DFT results

formula & symmetry & functional & result \\
\hline
Ti3IrCu2 & Cmmm & DFT-r2SCAN & Ti 3d orbital occupancy per atom 2.9; centroid of the occupied Ti 3d PDOS (EF = 0) -2.15 eV; Ir 5d orbital occupancy per atom 8.0; centroid of the occupied Ir 5d PDOS (EF = 0) -3.75 eV; Cu 3d orbital occupancy per atom 9.6; centroid of the occupied Cu 3d PDOS (EF = 0) -3.58 eV \\
C18H16FNO2S2 & P-1 & r2SCAN+rVV10 & C 2p orbital occupancy per atom 2.8; centroid of the occupied C 2p PDOS (E_VBM = 0) -4.88 eV; H 1s orbital occupancy per atom 0.7; centroid of the occupied H 1s PDOS (E_VBM = 0) -5.51 eV; O 2p orbital occupancy per atom 4.8; centroid of the occupied O 2p PDOS (E_VBM = 0) -3.50 eV \\
SrMgPd2Ge2 & P-3m1 & DFT-r2SCAN & Pd 4d orbital occupancy per atom 9.4; centroid of the occupied Pd 4d PDOS (EF = 0) -3.59 eV; Ge 4s orbital occupancy per atom 1.6; centroid of the occupied Ge 4s PDOS (EF = 0) -8.71 eV; Ge 4p orbital occupancy per atom 3.4; centroid of the occupied Ge 4p PDOS (EF = 0) -2.86 eV \\
La4Se7S & P1 & r2SCAN+rVV10 & La 5d orbital occupancy per atom 1.8; La 4f orbital occupancy per atom 0.2; centroid of the occupied La 4f PDOS (E_VBM = 0) -2.07 eV; Se 4p orbital occupancy per atom 4.4; centroid of the occupied Se 4p PDOS (E_VBM = 0) -2.90 eV; S 3p orbital occupancy per atom 4.7 \\
CsGaBP2O8(OH) & P21/c & DFT-r2SCAN & Cs 5p orbital occupancy per atom 6.0; centroid of the occupied Cs 5p PDOS (E_VBM = 0) -5.49 eV; Ga 4s orbital occupancy per atom 0.5; centroid of the occupied Ga 4s PDOS (E_VBM = 0) -7.32 eV; Ga 4p orbital occupancy per atom 0.8; centroid of the occupied Ga 4p PDOS (E_VBM = 0) -5.07 eV \\
Ba2MgAlSi2 & Ibam & DFT-r2SCAN & Ba 5p orbital occupancy per atom 6.0; centroid of the occupied Ba 5p PDOS (EF = 0) -14.39 eV; Al 3p orbital occupancy per atom 2.2; centroid of the occupied Al 3p PDOS (EF = 0) -4.67 eV; Si 3p orbital occupancy per atom 3.9; centroid of the occupied Si 3p PDOS (EF = 0) -2.60 eV \\
Y4SbTeSe2 & P2/m & r2SCAN+rVV10 & Y 4d orbital occupancy per atom 2.2; Sb 5s orbital occupancy per atom 1.5; centroid of the occupied Sb 5s PDOS (EF = 0) -10.02 eV; Sb 5p orbital occupancy per atom 3.9; centroid of the occupied Sb 5p PDOS (EF = 0) -3.01 eV; Te 5s orbital occupancy per atom 1.6 \\
Ba2Pt3CuSb4 & P-4m2 & DFT-r2SCAN & Sb 5s orbital occupancy per atom 1.7; centroid of the occupied Sb 5s PDOS (EF = 0) -9.66 eV; Sb 5p orbital occupancy per atom 3.7; centroid of the occupied Sb 5p PDOS (EF = 0) -3.45 eV \\
Ba3AgGa & C2/m & DFT-r2SCAN & Ga 4p orbital occupancy per atom 2.8; centroid of the occupied Ga 4p PDOS (EF = 0) -1.72 eV \\
ScCrO2Cl2 & Pmm2 & r2SCAN+U+rVV10 & Cl 3p orbital occupancy per atom 5.4; centroid of the occupied Cl 3p PDOS (E_VBM = 0) -2.51 eV \\
Gd3Pd6Sb5 & Pmmn & DFT-r2SCAN & Sb 5s orbital occupancy per atom 1.5; centroid of the occupied Sb 5s PDOS (EF = 0) -10.06 eV; Sb 5p orbital occupancy per atom 3.5; centroid of the occupied Sb 5p PDOS (EF = 0) -3.58 eV \\
Fr2RbYbF6 & Fm-3m & DFT-r2SCAN & Rb 4p orbital occupancy per atom 6.0; centroid of the occupied Rb 4p PDOS (E_VBM = 0) -8.64 eV; Yb 5d orbital occupancy per atom 1.1; centroid of the occupied Yb 5d PDOS (E_VBM = 0) -3.73 eV; Yb 4f orbital occupancy per atom 13; centroid of the occupied Yb 4f PDOS (E_VBM = 0) -1.08 eV \\